crystal	case	functional	remark	reaction threshold energy from thermochemistry at 0 K [eV]
gas-phase ion-pair formation e⁻ + Ru(OMe)3 → Ru(OMe)2⁻ + OCH3⁺ (rearranged) + e⁻	-	ωB97M-V//ωB97X-D3(BJ)	not checked against measurements	8.39
the gas-phase ion-pair formation e⁻ + InMe(NMe2)2 → InMe(NMe2)⁺ + NMe2⁻ + e⁻	-	r²SCAN-D4//ωB97X-D3(BJ)	not checked against measurements	7.95
the gas-phase dissociative ionization e⁻ + PH2Ph → PH2 + Ph⁺ + 2 e⁻	-	r²SCAN-D4//ωB97X-D3(BJ)	not checked against measurements	11.44
gas-phase dissociative electron attachment e⁻ + AsEt → As + C2H5⁻	-	PBE0-D3(BJ)//ωB97X-D3(BJ)	not checked against measurements	2.65
electron-induced dipolar dissociation of gaseous SiF(OSiH<sub>3</sub>) into F⁻ and Si(OSiH<sub>3</sub>)⁺	-	PBE0-D3(BJ)//ωB97X-D3(BJ)	not checked against measurements	9.49
gas-phase dissociative ionization e⁻ + SnMe2Cl2 → SnMe2Cl + Cl⁺ + 2 e⁻	-	B2GP-PLYP-D3(BJ)//ωB97X-D3(BJ)	not checked against measurements	16.90
dissociative electron ionisation of an isolated WOS molecule into WS⁺, atomic oxygen and 2 outgoing electrons	-	r²SCAN-D4//ωB97X-D3(BJ)	not checked against measurements; a ground state's spin is unsure	14.75
gas-phase dissociative electron attachment e⁻ + AlH(NEtMe) → Al(NEtMe) + H⁻	-	B2GP-PLYP-D3(BJ)//ωB97X-D3(BJ)	not checked against measurements	1.22
gas-phase dissociative ionization e⁻ + SiMe(NH2)2 → SiMe(NH2) + NH2⁺ + 2 e⁻	-	B2GP-PLYP-D3(BJ)//ωB97X-D3(BJ)	not checked against measurements	13.90
gas-phase ion-pair formation e⁻ + HMe-amd → CH3NC(CH3)NH⁺ (rearranged) + CH3⁻ + e⁻	parent molecule: N,N'-dimethylacetamidine	CCSD(T)//ωB97X-D3(BJ)	not checked against measurements	9.61
electron-induced dipolar dissociation of gaseous PH<sub>2</sub>(NCO) into H⁻ and PH(NCO)⁺	-	PBE0-D3(BJ)//ωB97X-D3(BJ)	not checked against measurements	11.19
gas-phase dissociative ionization e⁻ + Si(NMe2)(OMe)3 → Si(OMe)3 + NMe2⁺ + 2 e⁻	-	B2GP-PLYP-D3(BJ)//ωB97X-D3(BJ)	not checked against measurements; a ground state's spin is unsure; the ion is taken intact, though it has a lower isomer	13.17
gas-phase dissociative electron attachment e⁻ + AlMe(NEt2) → AlMe + NEt2⁻	-	r²SCAN-D4//ωB97X-D3(BJ)	not checked against measurements	1.84
gas-phase electron-impact dissociative ionization SnCl(NH<sub>2</sub>)<sub>3</sub> + e⁻ → Cl⁺ + Sn(NH<sub>2</sub>)<sub>3</sub> + 2e⁻	-	r²SCAN-D4//ωB97X-D3(BJ)	not checked against measurements	16.81
reaction GeH<sub>2</sub>Cl(g) + e⁻ → GeH<sub>2</sub>⁻(g) + Cl(g)	-	CCSD(T)//ωB97X-D3(BJ)	not checked against measurements	1.90
the gas-phase ion-pair formation e⁻ + InMe2(CH2tBu) → InMe(CH2tBu)⁺ + CH3⁻ + e⁻	-	B2GP-PLYP-D3(BJ)//ωB97X-D3(BJ)	not checked against measurements	8.16
gas-phase electron-impact dissociative ionization InH(NH<sub>2</sub>)<sub>2</sub> + e⁻ → H⁺ + In(NH<sub>2</sub>)<sub>2</sub> + 2e⁻	-	ωB97M-V//ωB97X-D3(BJ)	not checked against measurements	16.53
gas-phase dissociative electron attachment e⁻ + AlH2(iBu) → AlH2⁻ + iBu	-	PBE0-D3(BJ)//ωB97X-D3(BJ)	not checked against measurements	2.15
gas-phase dissociative ionization e⁻ + nBuNH2 → nBu + NH2⁺ + 2 e⁻	parent molecule: butylamine	B2GP-PLYP-D3(BJ)//ωB97X-D3(BJ)	this method's mean absolute error is over its lab check's limit	14.59
gas-phase electron-impact dissociative ionization GaF(OH)<sub>2</sub> + e⁻ → F⁺ + Ga(OH)<sub>2</sub> + 2e⁻	-	ωB97M-V//ωB97X-D3(BJ)	not checked against measurements	22.73
electron ionization of gaseous Si(NH<sub>2</sub>)<sub>4</sub> with neutral loss of Si(NH<sub>2</sub>)<sub>3</sub> to leave NH<sub>2</sub>⁺ and 2 free electrons	-	CCSD(T)//ωB97X-D3(BJ)	not checked against measurements	16.01
reaction ZrCl<sub>2</sub>I(g) + e⁻ → ZrCl<sub>2</sub>⁻(g) + I(g)	-	ωB97M-V//ωB97X-D3(BJ)	not checked against measurements; includes a large, rough spin-orbit shift	2.13
gas-phase dissociative electron attachment e⁻ + Mo(iPr)Cl5 → Mo(iPr)Cl4 + Cl⁻	-	r²SCAN-D4//ωB97X-D3(BJ)	not checked against measurements	-1.84
gas-phase dissociative electron attachment e⁻ + SiF3(SMe) → SiF3 + SMe⁻	-	r²SCAN-D4//ωB97X-D3(BJ)	not checked against measurements	2.12